compound & symmetry & case & method & remark & result \\
\hline
reaction MoCp(CO)2(NO)* → MoCp(CO)(NO)* + CO* on Mo(321) precovered with 10.8 NH per nm² & - & surface cell area 1.67 nm² & rev-vdW-DF2 & this method missed its lab check on clean surfaces' barriers; the saddle has no imaginary mode on a rigid slab; an earlier saddle may be higher; it binds differently on the clean surface; the top lies below the separated reactants or products & transition-state destabilisation relative to the clean surface, both energies referenced to the gas (positive = less stable) 4.06 eV \\
zincblende AlP & No. 216 & gold at the aluminum position, using elemental reference phases for the atomic chemical potentials & r2SCAN with HSE06 band edges & not checked against measurements & defect formation energy with E_F halfway between the VBM and CBM 3.20 eV; ground-state defect charge for E_F − E_V = E_g/2 -1 e \\
clean GaAs(110) & - & surface Ga atom (bonded to 3 As, and to N of the adsorbate; 0.1 Å below the adsorbate-free surface's top heavy atom; one of 2 alike) beside the adsorbed product of the step Ti(NMe2)4 → Ti(NMe2)3* + NMe2*, at a coverage of 0.74/nm² & HSE06 ΔSCF on r2SCAN+rVV10 geometries & its lab check passed, but had no case like this; its calibration, in a metal, may not carry over; the product may have lower forms & Ga 2p3/2 BE (vs. E_vac of the adsorbate-free surface, one-point calibration to experiment) 1121.63 eV \\
SiO2 on Si0.5Ge0.5(001) strained to Si & - & Si dangling bond (backed by two Si and one Ge, a model of the Pb1 centre) with added H near the interface, 1.0 Å into the Si0.5Ge0.5 from interface 1 & hybrid DFT (HSE06) & one site in one model; shallow levels aren't counted; a lower structure may be missing & sole stable charge state within the Si₀.₅Ge₀.₅ band gap 0.00 e \\